DFT results

| formula | method | remark | result |
|---|---|---|---|
| film of Hf₃Si₂ on silicon(100), with interfacial Er | r2SCAN meta-GGA | - | interface energy 0.65 J m⁻² |
| titanium aluminide (101) bonded to B-terminated zirconium diboride (0001) | r²SCAN+rVV10 | this method failed its lab check | interfacial cleavage energy 5.65 J m⁻²; W_adh (upper limit 2 × metal surface energy) 4.09 J m⁻²; θ_c 0 ° |